Computed values

(110) slab in vacuum with 2 cation layers cleaved from bulk α-PbO2-type GeO2 (space group Pbcn), pristine surface, indexed using lattice parameters 4.3, 5.3 and 4.8 Å / r2SCAN+rVV10 (remark: not checked against measurements) / average bond length of 2-fold coordinated surface O: 1.80 Å / Bader partial charge averaged over surface oxygen atoms bridging 2 cations: -1.20 e / average bond length of 3-fold coordinated surface O: 1.89 Å / Bader partial charge averaged over surface oxygen atoms bridging 3 cations: -1.27 e
Ni atom inserted into amorphous In2O3, total charge +2, sample mean over the set of cells / DD-PBE0 on r2SCAN geometries (remark: not checked against measurements; a learned potential made the glass; charge or spin leaves the guest in some cells; an electronic state is unsure) / effective migration barrier over 10 Å, measured from the lowest site: 2.19 eV
hydroxylated monoclinic HfO2(001), with 7.6 bridging OH per nm², then modified (added HCl: 5.7 per nm²), recoil ejection of H2O from the surface, kick along the outward normal to the group H2O as a whole, which has 1 O-Hf bond to the surface and whose O lies 1.14 Å below the highest atom, 1.06 nm² cell at 0 K / RPBE on r2SCAN geometries (remark: not checked against measurements) / frozen-fragment dissociation energy for loss of neutral H2O: 1.23 eV
bixbyite indium oxide (Ia-3, No. 206), Co_In center, In site with O coordination number 6 and average bond distance 2.18 Å, supercell moment 1 μB for charge +1, 2 μB for charge 0, metastable atomic arrangement for charge 0 / r²SCAN (remark: a lower electronic state was found; such values missed their lab check) / relaxation energy in charge state +1, from the equilibrium geometry of charge state 0: 0.87 eV / HR factor, q = +1, starting at the q = 0 geometry: 20 / accepting-mode phonon energy ħΩ for charge state +1, along the +1/0 configuration coordinate: 38 meV / relaxation energy in charge state 0, from the equilibrium geometry of charge state +1: 0.91 eV / HR factor, q = 0, starting at the q = +1 geometry: 23 / accepting-mode phonon energy ħΩ for charge state 0, along the +1/0 configuration coordinate: 34 meV
amorphous Ta3N5, reaction Ta-N + H2 → Ta-H + H-N of one molecule with one Ta-N bond, at one 2.18 Å bond picked as typical, with the attacked Ta bonded to 6 N, and the leaving N to 3 Ta at angles of 92° and 95° to the bond, with the molecule beside it, before it reacts / r2SCAN+rVV10 (remark: a learned potential made the glass) / Ta(attacked)–N(leaving) distance: 2.20 Å / Ta–H attack distance (target atom to the attacking atom of the molecule): 3.19 Å / r(attacking H···transferred H): 0.76 Å / internuclear distance r from the migrating H to the leaving-group N: 2.05 Å
O_i near the a-HfO2/a-In2O3 interface, 1.7 Å into the amorphous HfO2 from interface 2, bonded to 2 In + 1 O at charge +2, bonded to 2 Hf + 1 In at charge -2, Fermi level at the VBM of amorphous In2O3, against O2 molecules / HISS (remark: one site in one model; the defect moves or rebonds away from this site; not converged with the cell's size; not checked against measurements) / ΔH_f (q = -1): 3.44 eV
cyclo[C(CHCH3)CH(O)CHCHCH] adsorbed on Rh(100) / r2SCAN+rVV10//rev-vdW-DF2 (remark: the same calculation in rev-vdW-DF2 missed its lab check) / formation energy referenced to gas-phase CH4, H2O and H2: 6.14 eV
amorphous In-Ga-Zn oxide (In:Ga:Zn = 1:3:2), O atom (neighbours Ga at 1.86 Å (which has 4 O), Ga at 1.96 Å (5 O), Ga at 1.98 Å (4 O); 5.26 Å from the defect) at an O vacancy (charge +1; the missing O was bonded to 3 Ga; nearest metals Ga at 2.1 Å, Ga at 2.5 Å, Ga at 2.6 Å, Zn at 2.7 Å and Ga at 3.5 Å) / HSE06 on r2SCAN geometries (remark: not checked against measurements; a learned potential made the glass; this form is never the stable one in HSE06) / one-third of the trace of the ¹⁷O hyperfine tensor: -85.0 MHz / principal ¹⁷O hyperfine coupling constant of smallest magnitude: -66.0 MHz / oxygen-17 principal hyperfine parameter A of intermediate magnitude: -66.0 MHz / principal ¹⁷O hyperfine coupling constant of largest magnitude: -123 MHz
HfO2/SiO2 dielectric stack on the (001) surface of Si0.75Ge0.25 constrained in plane to the Si lattice constant, O atom (bonded to 2 Si at 1.61 to 1.64 Å with an angle of 158°; 2.2 Å from the defect's centre; at the Si0.75Ge0.25/SiO2 interface at the channel's lower face) at a Si dangling bond (backed by two Ge and one O) with added S (charge -1; 0.9 Å into the amorphous SiO2 from the Si0.75Ge0.25/SiO2 interface at the channel's lower face) in a stack / r2SCAN ΔSCF on HSE06 geometries (remark: atoms' shifts narrowly missed their lab check; one small model of the interface; the alloy is an ordered stand-in) / O 1s core-level shift relative to the same atom in the defect-free structure: -0.56 eV
gas-phase oxygen transfer Rh(acac)(cod) + N2O → RhO(acac)(cod) + N2, acac: acetylacetonate, cod: 1,5-cyclooctadiene / PBE0-D3(BJ)//ωB97X-D3(BJ) (remark: the same calculation in ωB97M-V missed its lab check on transition metals' reaction enthalpies) / enthalpy of reaction at 298 K: 56.6 kJ/mol
wurtzite ZnS with Cd on 8.33% of the cation sites, stress-free, one quasi-random Zn44Cd4S48 cell, lowest unconstrained path found for polarization reversal in 48 formula units / r2SCAN+rVV10 (remark: not checked against measurements) / polarization switching barrier: 84.0 meV per formula unit
reaction Ru(PhEt)(chd)* → Ru(cyclo[C(CH2CH2)CHCHCHCHCH])(chd)* + H* on Ru(10-15) precovered with 5.9 O per nm², 1.69 nm² cell, PhEt: ethylbenzene, chd: 1,3-cyclohexadiene / optB88-vdW//rev-vdW-DF2 (remark: the same calculation in rev-vdW-DF2 missed its lab check on clean surfaces' barriers; a bond is so stretched that an adsorbate may be little more than its pieces; the layer rearranges into a higher form than its reference, and a lower one may exist; the search may have missed a lower arrangement of the layer) / barrier height from the adsorbed reactant to the transition state: 0.75 eV